Calculated properties

formula	space group	system	method	remark	result	experiment
K6MgTe4	P63mc	-	r²SCAN+rVV10	-	bulk modulus 17 GPa	-
CaZr2Ir2	I4/mmm	-	r²SCAN	-	theoretical band gap 0.00 eV	-
Sb3SiSe6	R3	wavelength: 1400, thickness: 10	r²SCAN	-	yellowness b* -3; chroma C* 3; share of sunlight that a flat surface absorbs 58 %; transmittance of daylight through a film 10 nm thick 27 %; width of the hyperbolic range of photon energy 0.00 eV; contrast of the reflectance between polarisations at 1400 nm 11 points	-
CuIn3Se5	P1	-	HSE06+D3	-	net moment 0.00 μB per atom	-
Ce2PSe	I41/amd	-	r²SCAN	-	density 6.01 g/cm³; energy above competing phases 13 meV/atom; cohesive energy 5.48 eV/atom; states at Fermi level 0.52 per eV per atom	-
Zr2AlN	P63/mmc	-	GGA-PBEsol	-	net moment 0.00 μB per atom	-
ScTi4N4	I4/m	(0 0 1)-oriented surface	r²SCAN	-	work function 2.76 eV	-
Hf3CuSi3	C2/m	(001) surface	r²SCAN	-	surface energy 1.95 J/m²	-
Rb3LaSb2O6	P-3m1	-	r²SCAN+rVV10	-	energy of formation -2.18 eV per atom	-
USe2Br2	P-1	gap: HSE06, wavelength: 193, period: 100, width: 30, height: 150	an index that was given by hand	with an index that was given by hand	wire-grid extinction ratio at 193 nm 22.2 dB; wire-grid transmittance at 193 nm 28 %; film's refractive index n at 193 nm 1.74; film's extinction coefficient k at 193 nm 1.24	-
CaBiTaO5	Pbca	-	r²SCAN with the gap of HSE06, with independent particles	-	highest principal long-wave refractive index 2.10; energy of the single oscillator that stands for its dispersion 8.2 eV	-
alpha-lithium boron nitride	-	-	optB86b-vdW	-	net moment 0.00 μB per atom	-
LaIrO4	P21/c	-	r²SCAN	the magnetic order is undecided	net moment 0.00 μB per atom	-
zinc-blende magnesium selenide	F-43m	-	r²SCAN	-	theoretical least direct gap 3.33 eV	band gap 4.0 eV (zincblende)
Na3NdBr6	R3	-	HSE	4f levels left out	theoretical least direct gap 5.55 eV	-
SrV2O5	Pmmn	(1 0 1)-oriented surface	r²SCAN	-	surface energy 0.83 J/m²	-
BaNi2Cu3	Cmcm	-	r²SCAN, from the optical spectrum	-	plasma energy of the free electrons 2.73 eV	-
LiCuAl2Te4	I-4	-	r²SCAN+rVV10	-	density 4.69 g/cm³; energy above competing phases 10 meV/atom; cohesive energy 3.51 eV/atom	-
CeNiTl	P-62m	-	GGA-PBEsol	-	energy of formation -0.29 eV per atom	-
NbW4Si10	I4/mmm	-	r²SCAN	-	net moment 0.00 μB per atom	-
MgZn3Se4	I-42m	temperature: 300, grain: 1	HSE	-	lattice thermal conductivity along c at 300 K by the Boltzmann equation in HSE06 12.92 W/(m K)	-
FeV2O6	C2/m	-	HSE	-	theoretical least direct gap 2.10 eV; density 3.54 g/cm³; energy above competing phases 39 meV/atom	-
Zr3Rh3Ga	Cmcm	-	r²SCAN	-	phonon-limited resistivity at 300 K along the best direction in r2SCAN 32.17 μΩ cm; ratio of the highest to the lowest resistivity by direction in r2SCAN 4.42; phonon-limited resistivity at 77 K by Ziman's formula in r2SCAN 12.13 μΩ cm; rise of the phonon-limited resistivity with temperature at 300 K in r2SCAN 0.350 % per K; Drude lifetime of the electrons at 300 K in r2SCAN 6.5 fs; plasma energy in r2SCAN 3.42 eV	-
Na2ZnSiTe4	I-42m	-	r²SCAN	-	volume 28.7 Å³ per atom	-